Calculated properties

Task: estimate the rev-vdW-DF2 result for CO$_2$_ads → CO_ads + O_ads on silicon-terminated tetragonal WSi$_2$(112).
Answer: C-O distance in the transition state (breaking bond) 2.09 Å, magnitude of the transition state's imaginary frequency (rigid slab) 246 cm-1, net Bader charge on the adsorbate in the transition state -1.59 e and zero-point correction to the forward barrier -0.05 eV

Q: What does rev-vdW-DF2 give for the reaction CH2OH* → CH2* + OH* on Si-terminated tetragonal MoSi2(112)?
A: The C-O distance in the transition state (breaking bond) is 1.86 Å, the magnitude of the transition state's imaginary frequency (rigid slab) is 466 cm-1, the net Bader charge on the adsorbate in the transition state is -1.02 e and the zero-point correction to the forward barrier is -0.06 eV.

Task: estimate the rev-vdW-DF2 result for CCHCHC(C)O(a) → CCHCHCC(a) + O(a) on the Rh(211) facet.
Answer: C-O distance in the transition state (breaking bond) 2.01 Å, magnitude of the transition state's imaginary frequency (rigid slab) 367 cm-1, net Bader charge on the adsorbate in the transition state -1.31 e and zero-point correction to the forward barrier -0.09 eV

Q: What does rev-vdW-DF2 give for CHCO(a) → CHC(a) + O(a) on the Mo(110) facet?
A: The C-O distance in the transition state (breaking bond) is 1.57 Å, the magnitude of the transition state's imaginary frequency (rigid slab) is 386 cm-1, the net Bader charge on the adsorbate in the transition state is -1.77 e and the zero-point correction to the forward barrier is -0.06 eV.

Q: What does rev-vdW-DF2 give for the surface reaction CH$_3$OH_ads → CH$_3$_ads + OH_ads at the Al/Ir-terminated (110) surface of IrAl?
A: The C-O distance in the transition state (breaking bond) is 2.20 Å, the magnitude of the transition state's imaginary frequency (rigid slab) is 418 cm-1, the net Bader charge on the adsorbate in the transition state is -0.49 e and the zero-point correction to the forward barrier is -0.16 eV.

Q: What does rev-vdW-DF2 give for HCHO(a) → CH$_2$(a) + O(a) on the Cu(111) facet?
A: The C-O distance in the transition state (breaking bond) is 2.01 Å, the magnitude of the transition state's imaginary frequency (rigid slab) is 417 cm-1, the net Bader charge on the adsorbate in the transition state is -1.01 e and the zero-point correction to the forward barrier is -0.08 eV.

Task: estimate the rev-vdW-DF2 result for the reaction CH2OH* → CH2* + OH* on Si/Ti-terminated C54-TiSi2(131) (axes a < b < c).
Answer: C-O distance in the transition state (breaking bond) 1.86 Å, magnitude of the transition state's imaginary frequency (rigid slab) 408 cm-1, net Bader charge on the adsorbate in the transition state -0.91 e and zero-point correction to the forward barrier -0.08 eV

Q: What does rev-vdW-DF2 give for COH dissociation into OH and atomic C on the Al-terminated (001) surface of θ-CuAl$_2$?
A: The C-O distance in the transition state (breaking bond) is 1.88 Å, the magnitude of the transition state's imaginary frequency (rigid slab) is 259 cm-1, the net Bader charge on the adsorbate in the transition state is -2.39 e and the zero-point correction to the forward barrier is -0.04 eV.

Task: estimate the rev-vdW-DF2 result for direct dissociation of CO* to adsorbed C and adsorbed O over Co(0001).
Answer: C-O distance in the transition state (breaking bond) 1.80 Å, magnitude of the transition state's imaginary frequency (rigid slab) 549 cm-1, net Bader charge on the adsorbate in the transition state -1.17 e and zero-point correction to the forward barrier -0.04 eV

Q: What does rev-vdW-DF2 give for the splitting of surface-bound CH$_3$C(O)$_2$CHC(CH$_3$)O into surface-bound acac and one O adatom on the (211) face of iridium (acac: acetylacetonate)?
A: The C-O distance in the transition state (breaking bond) is 1.84 Å, the magnitude of the transition state's imaginary frequency (rigid slab) is 268 cm-1, the net Bader charge on the adsorbate in the transition state is -1.15 e and the zero-point correction to the forward barrier is -0.03 eV.

Q: What does rev-vdW-DF2 give for oxygen transfer from CH$_3$CCHC(CH$_2$)O* to the Sc/Si-terminated ScSi(010) surface (c < a < b axis convention) to give CH$_3$CCHCCH$_2$* and O*?
A: The C-O distance in the transition state (breaking bond) is 1.71 Å, the magnitude of the transition state's imaginary frequency (rigid slab) is 333 cm-1, the net Bader charge on the adsorbate in the transition state is -2.56 e and the zero-point correction to the forward barrier is -0.08 eV.

Task: estimate the rev-vdW-DF2 result for the reaction CH3CH(O)CHN(CH2)CH2* → CH3CHCHN(CH2)CH2* + O* on Si-terminated NiSi2(111).
Answer: C-O distance in the transition state (breaking bond) 2.02 Å, magnitude of the transition state's imaginary frequency (rigid slab) 308 cm-1, net Bader charge on the adsorbate in the transition state -2.08 e and zero-point correction to the forward barrier -0.08 eV